Calculated properties

With r²SCAN, we obtain for Ag13Al2Ga11O26 (P-1) (near configuration) an interaction energy of the pair (negative for attraction) of -0.015 eV.

With r2SCAN+D3(BJ)-ATM, we obtain for Au4Sn3Sb (Pmm2) a formation energy of -0.07 eV/atom.

With HSE, we obtain for a neutral oxygen vacancy defect (site 3 of 4) in Mg7NiO8 (P4/mmm) (simulation box of 32 atoms) a computed gap between filled and empty levels of 1.257 eV, a net spin moment of the cell of 4 μB and a largest spin moment on one atom of 1.730 μB.

With r²SCAN, we obtain for LaCu3O4 (Pm-3n) a density of states within about 0.4 eV of the Fermi level of 0.405 states/eV per atom.

Calculations on a sheet of 6H-PbI2 (1 monolayer) with PBE0@PBE yield an electron affinity of 3.27 eV.

Calculations on the Pb2Ti3O8 (110) surface (C2/m) (16.0 Å thick film) with GGA-PBEsol yield a surface energy of 0.56 J/m2.

Calculations on the ZrCuSn (010) surface (Pnma) (8.6 Å thick film) with HSE yield a work function of 4.18 eV.

With r2SCAN+D3(BJ), we obtain for a sheet of PtTa2S2Se4 (C2/m) (2L) (remark: doubtful) a work function of 5.25 eV.